Compound  System  Theory  Remark  Fermi level above the conduction band edge (undoped host with as many electrons in rigid bands) [eV]  Density of states at the Fermi level (undoped host with as many electrons in rigid bands) [per eV per cm³]
W-doped InGaZnO₄ (R3m, 6.25% of Ga sites, 7.7×10²⁰ cm⁻³)  Ga and Zn on distinct layers, neutral supercell dopants, host r2SCAN lattice constants, 3m site symmetry, SOC neglected  TASK on r2SCAN geometries  not checked against measurements; another form is close in energy, and other methods may prefer it  0.918  1.5e+21